Calculated properties

When gaseous TiHCl3 (name: trichlorohydridotitanium) is calculated with binary-encounter-Bethe (BEB) theory on G0W0 levels//ωB97X-D3(BJ) (remark: not checked against measurements), the electron-impact total ionization cross section (TICS) at 200 eV is 10.4 Å², the electron-impact total ionization cross section (TICS) at 500 eV is 6.01 Å² and the electron-impact total ionization cross section (TICS) at 1000 eV is 3.63 Å². When gaseous BF3(NCMe) (name: (acetonitrile)trifluoroboron) is calculated with binary-encounter-Bethe (BEB) theory on G0W0 levels//ωB97X-D3(BJ) (remark: not checked against measurements), the electron-impact total ionization cross section (TICS) at 200 eV is 9.57 Å², the electron-impact total ionization cross section (TICS) at 500 eV is 6.12 Å² and the electron-impact total ionization cross section (TICS) at 1000 eV is 3.85 Å². We ran binary-encounter-Bethe (BEB) theory on G0W0 levels//ωB97X-D3(BJ) on gaseous NbF5(PH3) (name: pentafluoro(phosphine)niobium) (remark: not checked against measurements) and found that its electron-impact total ionization cross section (TICS) at 200 eV is 12.4 Å², its electron-impact total ionization cross section (TICS) at 500 eV is 7.96 Å² and its electron-impact total ionization cross section (TICS) at 1000 eV is 5.01 Å². We ran binary-encounter-Bethe (BEB) theory on G0W0 levels//ωB97X-D3(BJ) on gaseous GeMeF3 (name: trifluoro(methyl)germane) (remark: not checked against measurements) and found that its electron-impact total ionization cross section (TICS) at 200 eV is 7.72 Å², its electron-impact total ionization cross section (TICS) at 500 eV is 4.93 Å² and its electron-impact total ionization cross section (TICS) at 1000 eV is 3.09 Å².